Computed values

ωB97M-V//ωB97X-D3(BJ) run on gaseous WOF4(AsH3), name: (arsine)tetrafluorooxotungsten finished: cation relaxation energy (E_relaxed − E_neutral geometry) = -1.57 eV, ΔE_relax (anion, neutral geometry → anion geometry) = -0.63 eV
PBE0-D3(BJ)//ωB97X-D3(BJ) run on gas-phase ion-pair dissociation e⁻ + VS2 → VS⁺ + S⁻ + e⁻ (remark: not checked against measurements) finished: thermochemical threshold E_th(0 K) = 9.45 eV
r2SCAN+rVV10 run on bare Ge(001)-2×1 surface, reaction SiH3CH3(g) → SiH2CH3* + H* (dissociative adsorption; SiH2CH3 goes to the Ga atom and H to the Ge atom) at the two atoms of one dimer (bare Ge and bare Ga), 2.56 nm² cell (remark: this method missed its lab check on barriers; one fragment hasn't reached its own site) finished: activation energy with respect to the adsorbed reactant = 0.73 eV, transition state energy with respect to the isolated reactants = 0.25 eV, maximum uphill energy along the reaction pathway, from any state to any later one = 0.73 eV
HSE06 on r2SCAN+rVV10 geometries run on polar orthorhombic Hf0.5Zr0.5O2 whose cation sites are 12.5% Al and 6.25% Ge, with 3.12% of the O sites vacant to compensate, stress-free, one quasi-random Hf13Zr13Al4Ge2O62 cell, uniform polarization reversal with the polar and spacer layers swapping roles (remark: not checked against measurements; the polar phase is strongly distorted; the band's highest image may be no saddle; may be too low, as this method's own top may lie elsewhere; another path to the same state is lower) finished: ferroelectric switching energy barrier = 14.9 meV per formula unit